First-principles data

Zn3WN4 (Pmn21)
functional: r2SCAN with HSE06 band edges
p-type pinning energy E_pin(p) − E_VBM: 0.92 eV
n-type pinning energy below the conduction band minimum: 0.47 eV

B7MnTb3 (#63), (001) surface plane, top layer B, then B and TbMnB
functional: r2SCAN
WF: 4.10 eV

F6H6O2Zr (#15), (010) surface plane, top layer 2 H, then 2 F, from the bulk band edges
functional: HSE06
electron affinity χ: 1.68 eV

luzonite-type In0.25Ga0.75As, carbon substituting for arsenic (C_As), in the growth that favours it most
functional: r2SCAN+rVV10 with HSE06 band edges
defect formation energy ΔHD,q (q = 0, EF = EV): 2.32 eV
defect formation energy ΔHD,q (q = -1, EF = EV): 2.35 eV

MnO2Rb (#2), (110) surface plane, top layer Rb, then Rb and Rb
functional: r2SCAN+U
E − E_VBM of occupied surface states: 0.33 eV
directionally averaged tensile surface stress: 0.3 N/m

MgZnSe2 (Cm), Se on Zn's site, site 2a at 0.75 0 0.25
functional: r2SCAN+rVV10 with HSE06 band edges
remark: further charges may be stable
unpaired electron number in the q = +2 state: 0.00
unpaired electron number in the q = +1 state: 1
unpaired electron number in the q = 0 state: 0.00
unpaired electron number in the q = -2 state: 0.00

ditantalum carbide (#58), (010) surface plane, top layer Ta, then C
functional: r2SCAN
perpendicular relaxation of the outermost tantalum atoms away from the slab's central plane: -0.18 Å

CsSbSe2 (#14), (010) surface plane, top layer a half layer of Se, then Sb, Se, Cs, Cs, Se, Sb, 2 Se and Sb, from the bulk band edges
functional: r2SCAN+rVV10
electron affinity χ: 4.13 eV

discandium trisulfide (#70), chlorine substituting for sulfur (Cl_S), site 16e at 0.37 0.12 0.12, in the growth that favours it most
functional: r2SCAN with HSE06 band edges
remark: further charges may be stable
defect formation energy ΔHD,q (q = +1, EF = EV): -1.49 eV
defect formation energy ΔHD,q (q = 0, EF = EV): 0.49 eV

Bi2MgSe4 (R-3m), N on Se's site, site 6c at 0 0 0.13
functional: HSE06
ε(0/-1) − Ev: 0.00 eV
Ec − ε(0/-1): 1.20 eV

Cd4SSeTe2 (#121), indium substituting for cadmium (In_Cd)
functional: HSE06
ε(+1/0) − Ev: 1.36 eV
Ec − ε(+1/0): 0.01 eV

In2SeTe3Zn (#1), (001) surface plane, top layer a half layer of In, then Te, from the bulk band edges
functional: r2SCAN+rVV10
electron affinity χ: 4.13 eV

Sr3TeS2 (Immm), S vacancy
functional: r2SCAN+rVV10 with HSE06 band edges
remark: further charges may be stable
unpaired electron number in the q = +2 state: 0.00
unpaired electron number in the q = +1 state: 1
unpaired electron number in the q = 0 state: 0.00

HfO8SrV2 (#12), (001) surface plane, top layer a half layer of Sr, then O
functional: r2SCAN
directionally averaged tensile surface stress: -0.3 N/m

CuPO3F (P-1), (010) surface, ending in half a plane of O over CuO, F, P, O, half a plane of O and F
functional: r2SCAN
perpendicular relaxation of the outermost oxygen atoms away from the slab's central plane: -0.08 Å

In3Sc3Se8Zr (#166), scandium vacancy defect (Vac_Sc), in the growth that favours it most
functional: r2SCAN+rVV10 with HSE06 band edges
remark: further charges may be stable
midgap formation energy: 0.71 eV